Simulation summary

Calculations on orthorhombic W3CrB2 (Fmm2, orthorhombic) (no spin) with r2SCAN meta-GGA yield a bulk modulus B0 of 335 GPa. Calculations on orthorhombic SrRu4Rh2As4 (Amm2, orthorhombic) with GGA-PBE yield a bulk modulus B0 of 180 GPa.